First-principles data

At the r2SCAN level, Pb_In in ZnInGaO4 (space group R3m) (ordered structure, +1 charge state) shows a d_Pb–O (6 nearest O) of 2.20 Å and a force constant k of the Pb–O stretch (6 nearest O atoms) of 5.8 eV/Å².